First-principles data

At the r2SCAN level, Li<sub>7</sub>TaO<sub>6</sub> [R3] (under uniaxial strain of -1% in the [0001] direction) shows a theoretical band gap of 5.0 eV.